1. monoclinic K3Al2As3 (space group P21/m): r²SCAN modulus of rigidity 10 GPa, Young's modulus 26 GPa